PBEsol gives Ti₄ZrN₅ (space group R-3m) a density of 5.984 g/cm³, a mean distance to the nearest neighbour of 2.125 Å, a lattice constant a of 3.021 Å, a lattice constant c of 37.15 Å and a mean distance from the Ti site to its 6 nearest neighbours of 2.116 Å.